First-principles data

FePt5 (space group P4/mmm), (110) face, 7.7 Å thin film by hybrid DFT (HSE06) -> spin polarization near the Fermi level -5.98 %, largest on-site spin moment 3.741 μ_B
Ga4Se3S (space group Pmn21), neutral antisite Se on the S sublattice (Se_S), 32-atom host supercell by r2SCAN+D3(BJ) -> mean radial shift ⟨Δr⟩ of the defect's first neighbours (negative if inward) 0.036 angstrom, largest displacement magnitude among host-lattice atoms 0.039 angstrom
HfZr5NbN7 (space group R3m), neutral vacancy on the Zr sublattice (V_Zr) (site 2 of 5), 42-atom supercell, elemental reference states by PET-OMat-S (machine-learned potential) -> E_f 2.57 eV
CaNi2P4 (space group Fddd), (010) face, 9.2 Å thin film by HISS -> electronic density of states near the Fermi level (within about 0.2 eV) 0.224 states/eV per atom